Computed values

[r²SCAN] AgF11PdSn2 (C2/m) (remark: has imaginary modes): min. phonon freq. (imag. as negative) = -38 cm-1, maximum phonon wavenumber = 642 cm-1, highest LO phonon frequency at Γ = 642 cm-1
[r2SCAN+rVV10] F2O2Te (P4/mmm) (remark: has imaginary modes): min. phonon freq. (imag. as negative) = -216 cm-1, maximum phonon wavenumber = 1023 cm-1, highest LO phonon frequency at Γ = 1017 cm-1
[r2SCAN+rVV10] InS5Sr2Te (Cmc2_1) (remark: has imaginary modes): min. phonon freq. (imag. as negative) = -102 cm-1, maximum phonon wavenumber = 347 cm-1
[r²SCAN] O3W (P6_3/mcm) (remark: has imaginary modes): min. phonon freq. (imag. as negative) = -144 cm-1, maximum phonon wavenumber = 1057 cm-1, highest LO phonon frequency at Γ = 1057 cm-1
[r2SCAN+rVV10] Mo2O11Sb2 (R-3m) (remark: has imaginary modes): min. phonon freq. (imag. as negative) = -138 cm-1, maximum phonon wavenumber = 1031 cm-1
[r²SCAN] Ca5F2N4Nb (Amm2) (remark: has imaginary modes): min. phonon freq. (imag. as negative) = -57 cm-1
[r2SCAN+rVV10] antifluorite Br6K2Re (remark: has imaginary modes): min. phonon freq. (imag. as negative) = -27 cm-1, maximum phonon wavenumber = 240 cm-1, highest LO phonon frequency at Γ = 235 cm-1
[r²SCAN] Cu2C2N3H2Cl2 (Imma) (remark: has imaginary modes): min. phonon freq. (imag. as negative) = -91 cm-1